First-principles data

Formula	Space group	Case	Functional	Remark	Result
Ta3Nb2Ru5	P2/m	-	GGA-PBE	-	lattice constant a 6.976 Å; lattice constant b 3.081 Å; lattice constant c 7.477 Å; density 12.82 g/cm³; mean distance to the nearest neighbour 2.659 Å; β of the conventional cell 96.15 °
Ba2OsGaO6	Fm-3m	-	HSE	not the ground state	calculated band gap 1.96 eV
elpasolite Rb2KCrF6	-	-	WC	-	net moment 0.30 μB per atom
Mn2FePt3	Pmmm	with the lattice vectors of Mn2FeNi3	GGA-PBE	-	density of states within about 0.2 eV of the Fermi level 1.160 states/eV per atom
NiAs	F-43m	-	GGA-PBEsol	doubtful: it includes the strain energy of another functional's geometry	energy relative to the P63/mmc structure 405.0 meV/atom
HfSe2O6	P2_1/c	-	GGA-PBE	-	elastic Debye temperature 253.2 K
TiTaSiGe	Pmmm	-	MACE-MPA-0 (machine-learned potential)	-	lowest optical phonon at the zone centre (negative if imaginary) -36.23 cm⁻¹
CrFeBSb	Pmn2_1	-	PBE+D2	doubtful: it includes the strain energy of another functional's geometry	energy of formation 0.20 eV per atom